First-principles data

crystal & method & remark & result \\
\hline
crystalline MoNbC2 gate on a-Al2O3, with 2 O/nm² at the interface & r²SCAN with HSE06 band edges & a learned potential made the glass; doubtful & p-type Schottky barrier height 2.946 eV \\
amorphous Nb0.7Hf0.3O2.01N0.22 on GaN & r²SCAN with hybrid band edges & a learned potential made the glass & valence band offset ΔEv (positive if lower in Nb0.7Hf0.3O2.01N0.22) 0.467 eV \\
Ni3Co on amorphous HfO2 & r²SCAN & a learned potential made the glass; this method failed a lab check: effective work function on HfO₂ & eWF 4.288 eV \\
I41/amd HfSiO4(100)/P42/mnm TiO2(110) & r²SCAN+rVV10 with HSE06 band edges & - & valence band offset ΔEv (positive if lower in TiO2) -1.63 eV; conduction band offset ΔEc (positive if lower in TiO2) 2.29 eV \\
Pt(001) on WC-ended W2C(110) (ζ-Fe2N structure) & r²SCAN+rVV10 & - & interfacial separation 1.53 angstrom \\
P63/mmc WSe2(0001) with a Fm-3m Cu(111) overlayer & r²SCAN+rVV10 & - & closest atomic contact across the interface 2.58 angstrom; interfacial dipole energy 0.76 eV \\
P-4m2 CdZnTe2(100) [zincblende (110)]/F-43m CdTe(110) & r²SCAN+rVV10 & not checked against measurements & valence band offset ΔEv (positive if lower in CdTe) 0.09 eV; conduction band offset ΔEc (positive if lower in CdTe) 0.28 eV \\
Fm-3m ZrN(100) on top of Cmcm Gd3NbO7(010) & r²SCAN+rVV10 with HSE06 band edges & this method failed a lab check: a barrier's change between two metals on one substrate; 4f levels left out & n-type Schottky barrier height 0.75 eV; p-type Schottky barrier height 3.51 eV \\
Hf2Ga on 4H-SiC(0001) & r²SCAN with HSE06 band edges & this method failed its lab check & n-type Schottky barrier height 0.96 eV; p-type Schottky barrier height 2.17 eV \\
Al0.5625Ga0.4375N/GaN on GaN(10−10) & HSE06 + spin-orbit coupling & this method failed a lab check: barrier for holes & valence band offset ΔEv (positive if lower in GaN) -0.337 eV \\
β-Ga2O3/β-Al0.25In0.25Ga1.5O3 on β-Al0.25In0.25Ga1.5O3(001) & a dielectric-dependent hybrid + spin-orbit coupling & this method failed a lab check: barrier for holes & valence band offset ΔEv (positive if lower in β-Al0.25In0.25Ga1.5O3) -0.006 eV \\
monolayer ZrSe3 on HfN(100) & r²SCAN+rVV10 & the sheet didn't stay whole & unrelaxed work of separation W_sep 2.531 J/m2; interfacial spacing 2.74 angstrom; work function Φ of the contact 2.330 eV; shift of the vacuum level caused by the 2D overlayer 2.869 eV \\
Fm-3m Rh(111) on I41/amd Sn(110) & r²SCAN+rVV10 & - & ideal work of separation 3.26 J/m2; closest atomic contact across the interface 2.55 angstrom; ΔΦ (Rh relative to Sn) 0.60 eV \\
C2/m As2Te3(100) with a P63/mmc Hf(10-10) overlayer & r²SCAN+rVV10 & - & closest atomic contact across the interface 2.61 angstrom; interfacial dipole energy -0.22 eV \\
I41md TaAs(101) on R-3 CaSnF6(01-12) & r²SCAN+rVV10 & this method failed a lab check: work of separation & ideal work of separation 0.74 J/m2 \\
W(110) on La2SiO5(100) (X1 oxyorthosilicate structure) & r²SCAN+rVV10 & - & interfacial separation 2.26 angstrom \\
Pmc21 AlInN2(010) [wurtzite (10-10)] with an Immm Nb3B4(001) overlayer & r²SCAN+rVV10 & - & closest atomic contact across the interface 2.12 angstrom; interfacial dipole energy -0.13 eV \\
ScSe/diamond(110) interface & r²SCAN with HSE06 band edges & this method failed its lab check & n-type Schottky barrier height 4.31 eV; p-type Schottky barrier height 0.99 eV \\
ErAs/InAlP2(001) interface & r²SCAN & - & interface energy E_int -0.22 J/m2 \\
P63/mmc Ti2AlC(0001) with a C2/m Sr2Ru3O10(110) overlayer & r²SCAN+rVV10 & - & ideal work of separation 8.14 J/m2; closest atomic contact across the interface 1.96 angstrom; ΔΦ (Sr2Ru3O10 relative to Ti2AlC) 1.00 eV \\
SrTiO3/La0.5Bi0.5Sc0.5Lu0.5O3 on BaTiO3(001) & a dielectric-dependent hybrid + spin-orbit coupling & - & valence band offset ΔEv (positive if lower in La0.5Bi0.5Sc0.5Lu0.5O3) -0.592 eV; calculated bandgap of SrTiO3 3.366 eV; calculated bandgap of La0.5Bi0.5Sc0.5Lu0.5O3 3.858 eV \\
amorphous B0.6Zn0.4O1.3 on 4H-SiC & dielectric-dependent PBE0 & a learned potential made the glass & calculated forbidden gap width of the dielectric 6.875 eV \\
crystalline TiZrN2 on amorphous HfO2 & r²SCAN with HSE06 band edges & a learned potential made the glass; doubtful & p-type Schottky barrier height 4.392 eV \\
R3m InSe(0001) with a Cmce Ga(111) overlayer & r²SCAN+rVV10 & - & closest atomic contact across the interface 2.65 angstrom; interfacial dipole energy 0.13 eV \\
amorphous Sr0.9Y0.1O1.05 on 4H-SiC & r²SCAN with hybrid band edges & a learned potential made the glass & valence band offset ΔEv (positive if lower in Sr0.9Y0.1O1.05) 2.127 eV \\
bilayer with Mo0.75W0.25S2 on top of HfSSe & r²SCAN+rVV10 with HSE06 band edges & - & conduction band offset ΔEc (positive if lower in HfSSe) 0.689 eV \\
R3m MoS2(0001)/F-43m GaSb(111)A & r²SCAN+rVV10 with HSE06 band edges & - & valence band offset ΔEv (positive if lower in GaSb) -0.90 eV; conduction band offset ΔEc (positive if lower in GaSb) -0.11 eV \\
IrSi on Si(111), with segregated O & r²SCAN with HSE06 band edges & this method failed its lab check & n-type Schottky barrier height 0.79 eV; p-type Schottky barrier height 0.32 eV \\
Pnma BaCu2S2(001)/P4/nmm LaCuOS(101) & r²SCAN+rVV10 with HSE06 band edges & - & valence band offset ΔEv (positive if lower in LaCuOS) 0.17 eV; conduction band offset ΔEc (positive if lower in LaCuOS) -0.65 eV \\
I-42d ZnSiAs2(110) on Ia-3 La2O3(110) & r²SCAN+rVV10 with HSE06 band edges & - & valence band offset ΔEv (positive if lower in La2O3) 2.83 eV; conduction band offset ΔEc (positive if lower in La2O3) -0.39 eV \\
R-3m RbErO2(10-14) with a P21/c Ba2TiO4(10-1) overlayer & r²SCAN+rVV10 & - & ideal work of separation 0.90 J/m2; closest atomic contact across the interface 2.29 angstrom; interfacial dipole energy 0.08 eV \\
MgNi gate on a-Al2O3 & r²SCAN & a learned potential made the glass; this method failed a lab check: effective work function on HfO₂ & eWF 3.394 eV \\